Simulation summary

According to r²SCAN, Cr3AsN [I4/mcm] has a first (lowest) plasmon energy of 19.89 eV and a spectral width of the indefinite-permittivity range of 0.00 eV.